Computed values

rev-vdW-DF2 run on CH3CH2OH adsorbed on the Mo(110) surface precovered with 8.9 × 10^14 Cl atoms/cm², simulation cell of 1.12 nm² in the surface plane finished: length of the longest C-H bond within the adsorbed species = 1.11 angstrom, d_C–C of the adsorbed species = 1.52 angstrom, length of the C–O bond in the adsorbed state = 1.43 angstrom, length of the O–H bond in the adsorbed state = 0.97 angstrom